First-principles data

AgInPCl in #156, biaxially strained by +1.5% in the (10-10) plane
functional: revPBE
remark: without LO-TO splitting
highest Γ-point phonon frequency: 308 cm^-1